Simulation summary

PBEsol on HSE06 geometries predicts that interstitial O (charge 0; 0.5 Å into the Si from the interface; nearest its centre are O at 0.0 Å, Si at 1.6 Å and Si at 1.7 Å) in a stack of Si₄O₅N₂/Si(001) interface (remark: atoms' shifts narrowly missed their lab check; one small model of the interface) has an initial-state Si 2p binding energy shift due to the defect, for a single atom 1.6 Å from the defect centre of 0.18 eV, an initial-state Si 2p binding energy shift due to the defect, for a single atom 1.7 Å from the defect centre of 0.38 eV, an initial-state O 1s binding energy shift due to the defect, for a single atom 2.5 Å from the defect centre of 0.01 eV, a mean defect-induced chemical shift of the oxygen 1s binding energy (initial state, 2 atoms at 2.7 Å from the defect centre) of 0.03 eV, an initial-state N 1s binding energy shift due to the defect, for a single atom 2.8 Å from the defect centre of 0.14 eV and an initial-state Si 2p binding energy shift due to the defect, for a single atom 2.9 Å from the defect centre of -0.11 eV.
PBEsol on HSE06 geometries gives a Si vacancy (charge +1; spin moment 1 μB; 5.3 Å into the 4H-SiC from the interface; nearest its centre are C at 0.5 Å, C at 1.7 Å and C at 1.7 Å) in a stack of SiO₂/4H-SiC(112̄0) interface (remark: atoms' shifts narrowly missed their lab check; one small model of the interface; atoms move off their sites) a defect-induced Si 2p XPS binding energy shift in the initial-state approximation, averaged over the 4 atoms forming the lower-valued of 2 sets located 3.1 Å from the center of the defect of 0.27 eV, a defect-induced Si 2p XPS binding energy shift in the initial-state approximation for the one atom of the higher-valued of 2 types located 3.1 Å from the center of the defect of 0.90 eV, a mean defect-induced chemical shift of the silicon 2p binding energy (initial state, 2 atoms at 3.2 Å from the defect centre) of 0.89 eV and an initial-state C 1s binding energy shift due to the defect, for a single atom 3.6 Å from the defect centre of 0.65 eV.
PBEsol on HSE06 geometries gives a Si dangling bond (backed by three N) with Al in place of the Si (charge -3; spin moment 1 μB; 2.1 Å into the amorphous Si3N4 from the interface; nearest its centre are Al at 0.0 Å, N at 1.8 Å and N at 1.8 Å) in a stack of SiO₂-on-Si₃N₄ structure (remark: atoms' shifts narrowly missed their lab check; one small model of the interface) a mean defect-induced chemical shift of the silicon 2p binding energy (initial state, 2 atoms at 3.2 Å from the defect centre) of -1.92 eV, an initial-state Si 2p binding energy shift due to the defect, for a single atom 3.3 Å from the defect centre of -1.67 eV, an initial-state O 1s binding energy shift due to the defect, for a single atom 3.5 Å from the defect centre of -1.35 eV, a mean defect-induced chemical shift of the nitrogen 1s binding energy (initial state, 2 atoms at 3.5 Å from the defect centre) of -1.52 eV and a mean defect-induced chemical shift of the nitrogen 1s binding energy (initial state, 2 atoms at 3.6 Å from the defect centre) of -1.54 eV.